formula, symmetry, method, remark, average volume per atom [Å³ per atom]
Al2Ga2Sb3As, P3m1, SCAN+rVV10, doubtful: the cell isn't fully relaxed, 27.1